Computed values

hydroxylated α-cristobalite SiO₂(101) (single silanols, 4.9 OH/nm²), intact adsorbed HfI4, coverage 0.61 per nm² by r²SCAN on r²SCAN+rVV10 geometries => shift of the vacuum level by the adsorbate (relative to the adsorbate-free surface) 0.36 eV
NH₂/NH-terminated β-Si₃N₄(0001) with 6.0 NH₂ nm⁻² and 6.0 NH nm⁻², adsorbed product of the step N-H* + SiH2(NHtBu)2 → N-SiH2(NHtBu)* + tBuNH2, coverage 0.67 per nm² by r²SCAN on r²SCAN+rVV10 geometries (remark: the product may have lower forms) => shift of the vacuum level by the adsorbate (relative to the adsorbate-free surface) 0.13 eV
Si(100)-(2×1), with one H on each dimer atom, reacted F2 (split into 2 × F (on Si)), coverage 0.85 per nm² by r²SCAN on r²SCAN+rVV10 geometries (remark: other products may be lower) => shift of the vacuum level by the adsorbate (relative to the adsorbate-free surface) 0.22 eV
amorphous Al2O3 with 7.2 OH per nm², adsorbed atomic O, coverage 0.90 per nm² by r²SCAN on r²SCAN+rVV10 geometries (remark: one small patch, and a learned potential made the glass; the surface is metastable, as it has a lower form; at best metastable, as a reacted form is lower; a bond of the surface opens) => shift of the vacuum level by the adsorbate (relative to the adsorbate-free surface) 0.07 eV
HfO₂(001) (monoclinic, aminated, 3.8 bridging NH₂ + 3.8 bridging OH per nm²), intact adsorbed acetic acid, coverage 0.95 per nm² by r²SCAN on r²SCAN+rVV10 geometries (remark: the surface is metastable, as it has a lower form; at best metastable, as a reacted form is lower; a bond of the surface opens) => shift of the vacuum level by the adsorbate (relative to the adsorbate-free surface) -0.24 eV